DFT results

## a single Ag adatom on Mg(0001)
r2SCAN+rVV10 results
remark: this method missed its lab check on barriers
Ed (hopping, easiest direction): 0.025 eV

## a single Zn adatom on W(211)
RPBE results
remark: the same calculation in r2SCAN+rVV10 missed its lab check on barriers
Ed (hopping, easiest direction): 0.272 eV
activation energy for surface diffusion by hopping, second-lowest-barrier direction: 0.692 eV

## isolated B adatom on Zn(0001)
r2SCAN+rVV10 results
remark: this method missed its lab check on barriers; the adatom is metastable, as it's lower once it enters or rearranges the surface; the adatom is partly embedded, or the surface buckles under it
Ed (hopping, easiest direction): 0.288 eV

## lone Al atom adsorbed on Rh(111) with both in-plane lattice constants expanded by 3%
r2SCAN+rVV10 results
remark: not checked against measurements; the slab's magnetism may be an artefact
Ed (hopping, easiest direction): 0.251 eV

## a single Cl adatom on bare InP(110)
PBEsol results
remark: the same calculation in r2SCAN+rVV10 missed its lab check on barriers
Ed (hopping, easiest direction): 0.283 eV

## single Al adatom on clean MgO(100)
HSE06//r2SCAN+rVV10 results
remark: the same calculation in r2SCAN+rVV10 missed its lab check on barriers
Ed (hopping, easiest direction): 0.441 eV

## single V atom adsorbed on the bare (001) surface of W₂N in the tetragonal β-Mo₂N structure
rev-vdW-DF2 results
remark: the same calculation in r2SCAN+rVV10 missed its lab check on barriers; the adatom is metastable, as it's lower once it enters or rearranges the surface; it may sink or react before it hops; functionals disagree on its spin; the surface is metastable, as it has a lower form
Ed (hopping, easiest direction): 0.853 eV

## lone Cu atom adsorbed on Au(111) with both in-plane lattice constants expanded by 3%
PBEsol results
remark: not checked against measurements
Ed (hopping, easiest direction): 0.122 eV
adatom–substrate atom exchange barrier: 0.589 eV

## isolated Ge adatom on Cu(111)
RPBE results
remark: the same calculation in r2SCAN+rVV10 missed its lab check on barriers
Ed (hopping, easiest direction): 0.061 eV

## isolated Zn adatom on Nb(110)
RPBE results
remark: the same calculation in r2SCAN+rVV10 missed its lab check on barriers
Ed (hopping, easiest direction): 0.105 eV

## single Rh atom adsorbed on monolayer 1T-PtS₂
rev-vdW-DF2 results
remark: the same calculation in r2SCAN+rVV10 missed its lab check on barriers
Ed (hopping, easiest direction): 0.333 eV

## isolated Hf adatom on Pt(100)
r2SCAN+rVV10 results
remark: this method missed its lab check on barriers
Ed (hopping, easiest direction): 1.685 eV
adatom–substrate atom exchange barrier: 0.588 eV

## a single P adatom on Ag(100)
r2SCAN+rVV10 results
remark: this method missed its lab check on barriers
Ed (hopping, easiest direction): 1.044 eV

## single Ag atom adsorbed on monolayer 1T-ZrS₂
r2SCAN+rVV10 results
remark: this method missed its lab check on barriers; may depend on the cell and k-mesh
Ed (hopping, easiest direction): 0.170 eV

## isolated W adatom on Os(0001)
r2SCAN+rVV10 results
remark: this method missed its lab check on barriers
Ed (hopping, easiest direction): 0.707 eV

## a single In adatom on Mo(211)
PBEsol results
remark: the same calculation in r2SCAN+rVV10 missed its lab check on barriers
Ed (hopping, easiest direction): 0.273 eV
activation energy for surface diffusion by hopping, second-lowest-barrier direction: 1.330 eV
adatom–substrate atom exchange barrier: 1.648 eV

## lone Al adatom on the H-terminated diamond(111) surface, one H per top-layer C atom
rev-vdW-DF2 results
remark: the same calculation in r2SCAN+rVV10 missed its lab check on barriers; the search for paths was incomplete; a lower point lies beside this saddle
Ed (hopping, easiest direction): 0.006 eV

## isolated Mn(ads) on biaxially strained Ti(0001) (ε = −3%, compressive)
PBEsol results
remark: not checked against measurements; the search for paths was incomplete; the adatom is metastable, as it's lower once it enters or rearranges the surface; probably depends on the cell's size; functionals disagree on its spin; the clean slab's structure differs between functionals
Ed (hopping, easiest direction): 0.164 eV

## isolated Sn adatom on Hf(0001)
RPBE results
remark: the same calculation in r2SCAN+rVV10 missed its lab check on barriers; the slab's magnetism may be an artefact
Ed (hopping, easiest direction): 0.162 eV

## a single Sb adatom on Al(111)
PBEsol results
remark: the same calculation in r2SCAN+rVV10 missed its lab check on barriers
Ed (hopping, easiest direction): 0.197 eV

## isolated Ru_ad on H:Si(100)-(2×1) (one Si–H bond per dimer atom)
PBEsol results
remark: the same calculation in r2SCAN+rVV10 missed its lab check on barriers; the search for paths was incomplete; a lower route may have been missed; the adatom is metastable, as it's lower once it enters or rearranges the surface; it may sink or react before it hops; it lies within the top layers, so is no ordinary adatom; assumes that the spin changes freely along the path; functionals disagree on its spin
Ed (hopping, easiest direction): 1.497 eV

## isolated Ti adatom on Ir(100)
RPBE results
remark: the same calculation in r2SCAN+rVV10 missed its lab check on barriers
Ed (hopping, easiest direction): 0.928 eV
adatom–substrate atom exchange barrier: 1.385 eV

## single Nb adatom on clean GaN(10-10)
r2SCAN+rVV10 results
remark: this method missed its lab check on barriers; the adatom is metastable, as it's lower once it enters or rearranges the surface; assumes that the spin changes freely along the path
Ed (hopping, easiest direction): 1.265 eV
activation energy for surface diffusion by hopping, second-lowest-barrier direction: 3.155 eV

## lone Ru atom adsorbed on Ni(111) with both in-plane lattice constants expanded by 1.5%
r2SCAN+rVV10 results
remark: not checked against measurements
Ed (hopping, easiest direction): 0.098 eV

## a single Fe adatom on Pd(111)
r2SCAN+rVV10 results
remark: this method missed its lab check on barriers; the slab's magnetism may be an artefact
Ed (hopping, easiest direction): 0.141 eV

## single Ta adatom on monolayer h-BN
HSE06//r2SCAN+rVV10 results
remark: the same calculation in r2SCAN+rVV10 missed its lab check on barriers; functionals disagree on its spin
Ed (hopping, easiest direction): 0.251 eV

## one Mg adatom on TiN(111) fully covered with NH at the bulk-continuation N sites
r2SCAN+rVV10 results
remark: this method missed its lab check on barriers; an idealized termination
Ed (hopping, easiest direction): 0.605 eV

## lone phosphorus adatom on monolayer MoTe₂
PBEsol results
remark: the same calculation in r2SCAN+rVV10 missed its lab check on barriers
Ed (hopping, easiest direction): 0.056 eV

## a single Sn adatom on Ru(0001)
PBEsol results
remark: the same calculation in r2SCAN+rVV10 missed its lab check on barriers
Ed (hopping, easiest direction): 0.100 eV

## a single Ga adatom on 4H-SiC(0001), with one H on each top Si atom
PBEsol results
remark: the same calculation in r2SCAN+rVV10 missed its lab check on barriers
Ed (hopping, easiest direction): 0.057 eV

## Mn single adatom on wurtzite-structure ZnO (10-10), no adsorbates
r2SCAN+rVV10 results
remark: this method missed its lab check on barriers; the search for paths was incomplete; the adatom is metastable, as it's lower once it enters or rearranges the surface
Ed (hopping, easiest direction): 0.139 eV
activation energy for surface diffusion by hopping, second-lowest-barrier direction: 1.496 eV

## a single Y adatom on bare β-Mo2N(001)
RPBE results
remark: the same calculation in r2SCAN+rVV10 missed its lab check on barriers
Ed (hopping, easiest direction): 0.612 eV